{"compound": "initially bare Al(111), then modified (added Br: 4.8 per nm²)", "system": "recoil ejection of AlBr from the surface, kick along the outward normal to the group AlBr as a whole with ligands that it shared with its neighbours, which has 7 Al-Al and 1 Br-Al bonds to the surface and whose Al lies 3.38 Å below the highest atom, 0.83 nm² cell at 0 K, one trajectory after a recoil of 3.276 eV", "method": "r2SCAN molecular dynamics", "magnetization integrated over the atomic spheres of the AlBr at 249.22 fs [μ_B]": 0.00, "magnetization integrated over the atomic spheres of the AlBr at 331.03 fs [μ_B]": 0.00, "magnetization integrated over the atomic spheres of the AlBr at 416.74 fs [μ_B]": 0.00}